Computed values

* Ge3C (R3m), (11-20) face, 3.6 Å film: GGA-PBEsol ionization potential 4.7 eV
* indium(II) sulfide (P6_3/mmc), nanosheet, 3 layers: HSE06@PBE ionization potential 6.4 eV
* Cd2Zn3S4Te (R3m), (11-20) face, 8.1 Å film: revPBE+D3 ionization potential 5.2 eV
* magnesium germanium nitride (P3m1), (11-20) face, 8.1 Å film: PBE+D3(BJ) ionization potential 4.7 eV
* ordered Cd0.5Hg0.5Te (Pmc2_1), (110) face, 4.0 Å film: r²SCAN ionization potential 5.4 eV
* SnSi5 (P3m1), (11-20) face, 4.0 Å film, hydrogen-capped: HSEsol ionization potential 5.5 eV
* CsI (Fm-3m), (001) surface, 7.8 Å film: LDA ionization potential 5.6 eV [experiment: CsI (Pm-3m): ionisation energy 6.4 eV (photoemission threshold)]
* Pb2SnSe2Te (Imm2), (100) surface, 6.5 Å film: HSE (remark: doubtful: the step to a band edge, which was taken from another method's bands, may not hold here) ionization potential 4.4 eV
* 2H-molybdenum(IV) telluride, nanosheet, 1 layer: SCAN ionization potential 5.0 eV [experiment: MoTe2 (P63/mmc): ionisation energy 4.9 eV ((0001) face, photoemission)]
* Cd3HgSeTe3 (R3m), (11-20) surface, 4.5 Å film: GGA-PBEsol ionization potential 5.3 eV
* Ga3P3H2 (R3m), nanosheet, 1 layer: PBE+D3(BJ) (remark: doubtful) ionization potential 3.6 eV
* platinum disulphide (P-3m1), nanosheet, 1 layer: HSE ionization potential 7.1 eV